Simulation summary

r2SCAN meta-GGA gives monoclinic Pd2NiSb4 [C2/m] a Sb 5p orbital occupancy per atom of 3.3 and a centroid of the occupied Sb 5p PDOS (EF = 0) of -3.49 eV.
r2SCAN+rVV10 gives Ba3Pt2Bi4 [C2/m] a Ba 5p orbital occupancy per atom of 6.0, a centroid of the occupied Ba 5p PDOS (EF = 0) of -13.88 eV, a Pt 5d orbital occupancy per atom of 9.3, a centroid of the occupied Pt 5d PDOS (EF = 0) of -2.81 eV, a Bi 6s orbital occupancy per atom of 1.8 and a centroid of the occupied Bi 6s PDOS (EF = 0) of -11.06 eV.
r2SCAN meta-GGA predicts that orthorhombic Al10Ru2Ce [Cmcm] has a Ce 5d orbital occupancy per atom of 2.6, a centroid of the occupied Ce 5d PDOS (EF = 0) of -2.75 eV, a Ce 4f orbital occupancy per atom of 1.1, a centroid of the occupied Ce 4f PDOS (EF = 0) of -0.50 eV, a Ru 4d orbital occupancy per atom of 7.7 and a centroid of the occupied Ru 4d PDOS (EF = 0) of -2.76 eV.
r2SCAN meta-GGA gives tetragonal Sn2Pd5La2 [P4/mmm] a Sn 5s orbital occupancy per atom of 1.3, a centroid of the occupied Sn 5s PDOS (EF = 0) of -8.08 eV, a Sn 5p orbital occupancy per atom of 2.9 and a centroid of the occupied Sn 5p PDOS (EF = 0) of -2.92 eV.